DFT results

According to r2SCAN+rVV10, the MoP (101̄0) [P6̄m2]/XeIF₇ (001) [I4/m] interface has a shortest nearest-neighbour distance across the interface of 3.16 Å and an interface dipole (ID) of -0.78 eV.
At the r2SCAN+rVV10 with dielectric-dependent hybrid r2SCAN band edges level, I-42d CuGaSe2(103) on I-42d AgGaS2(103), fit 2 (remark: not checked against measurements) shows a valence band offset Ev(CuGaSe₂) − Ev(AgGaS₂) of 1.04 eV and a conduction band offset Ec(CuGaSe₂) − Ec(AgGaS₂) of -0.30 eV.
According to HSE06+SOC, the MgS/Hg₀.₀₆₂₅Zn₀.₉₃₇₅Se interface, (001) orientation, at the in-plane lattice constant of GaAs has a conduction band offset Ec(Hg₀.₀₆₂₅Zn₀.₉₃₇₅Se) − Ec(MgS) of -0.751 eV, a valence band offset Ev(MgS) − Ev(Hg₀.₀₆₂₅Zn₀.₉₃₇₅Se) of -1.710 eV, a calculated energy gap of MgS of 4.534 eV and a calculated energy gap of Hg₀.₀₆₂₅Zn₀.₉₃₇₅Se of 2.073 eV.
At the r2SCAN+rVV10 level, Fm-3m Pt(111) on P4bm Ba2TiSi2O8(100) shows a shortest nearest-neighbour distance across the interface of 2.04 Å and an interface dipole (ID) of 1.94 eV.
At the r2SCAN+rVV10 level, the La (0001) [P6₃/mmc]/WS₂ (0001) [P6₃/mmc] interface shows a shortest nearest-neighbour distance across the interface of 2.96 Å and an interface dipole (ID) of -1.07 eV.
According to r2SCAN+rVV10, the Nb (110) [Im3̄m]/BaTiSi₃O₉ (0001) [P6̄c2] interface has a shortest nearest-neighbour distance across the interface of 2.12 Å and an interface dipole (ID) of -0.21 eV.
At the r2SCAN+rVV10 with HSE06 band edges level, Pd(001) on HfO2(111) (baddeleyite structure) shows an n-type Schottky barrier of 2.40 eV.
At the r2SCAN with HSE06 band edges level, the interface between V₃Pd and BP (110) (remark: this method failed its lab check) shows an n-type Schottky barrier of 1.20 eV and a p-type Schottky barrier of 0.75 eV.
At the DFT-r2SCAN level, the interface between PtAl₂ and ZnO (0001) shows an interface energy E_int of -2.31 J m⁻².
At the r2SCAN+rVV10 level, the IrO₂ (100) [P4₂/mnm]/CdSnAs₂ (101) [I4̄2d] interface (remark: this method failed a lab check: work of separation) shows an interfacial work of separation of 1.02 J m⁻².
At the HSE06+SOC level, the InSb/In₀.₈₇₅Ga₀.₁₂₅Sb interface, (001) orientation, at the in-plane lattice constant of InAs₀.₀₆₂₅Sb₀.₉₃₇₅ (remark: a layer has next to no gap) shows a conduction band offset Ec(In₀.₈₇₅Ga₀.₁₂₅Sb) − Ec(InSb) of -0.070 eV, a valence band offset Ev(InSb) − Ev(In₀.₈₇₅Ga₀.₁₂₅Sb) of -0.005 eV, a calculated energy gap of InSb of 0.091 eV and a calculated energy gap of In₀.₈₇₅Ga₀.₁₂₅Sb of 0.017 eV.
At the DFT-r2SCAN level, As substituting for Si at the C54-TiSi₂(311)/Si(111) interface (impurity sheet density 0.43×10¹⁴ cm⁻²) (remark: the contact is strongly strained; an idealized interface; this method failed its lab check) shows a ΔE_seg (bulk Si → interface) of -0.72 eV and an interface segregation energy relative to bulk C54-TiSi₂ of -0.18 eV.
According to DFT-HSE06, C in place of Ge at the interface of NiGe(212) on Ge(001) (1.55×10¹⁴ per cm²) (remark: another sort of site lies lower; the contact is strongly strained; this method puts another site lower; a lone dopant may differ; an idealized interface; the same calculation in r2SCAN failed its lab check) has a ΔE_seg (bulk Ge → interface) of -0.12 eV, an energy of segregation to the interface from within NiGe of -0.94 eV and a site energy inside NiGe with respect to that inside Ge of 0.81 eV.
According to DFT-HSE06, Si(110)/NiSi₂(110) heterointerface with S atoms occupying Si sites (impurity sheet density 1.59×10¹⁴ cm⁻²) (remark: an idealized interface; the same calculation in r2SCAN failed its lab check) has an energy on the substitutional site in the interior of Si relative to the main interface site of 1.51 eV, a site energy when replacing a host atom in the third silicon atomic layer, with the main interface site taken as zero of 1.27 eV, an energy of the substitutional solute in the first atomic layer on the Si side, relative to the primary interface site of 0.00 eV and an energy at the Si site in bulk NiSi₂ relative to the main interface site of 1.15 eV.
At the a dielectric-dependent hybrid+SOC level, the Ba₀.₅Pb₀.₅ZrO₃/BaZrO₃ interface, (001) orientation, at the in-plane lattice constant of Ba₀.₅Pb₀.₅ZrO₃ (remark: this method failed a lab check: barrier for electrons) shows a conduction band offset Ec(BaZrO₃) − Ec(Ba₀.₅Pb₀.₅ZrO₃) of 0.143 eV.
At the r2SCAN+rVV10 level, the NiTe₂ (0001) [P3̄m1]/Zn₃P₂ (101) [P4₂/nmc] interface (remark: this method failed a lab check: work of separation) shows an interfacial work of separation of 0.62 J m⁻².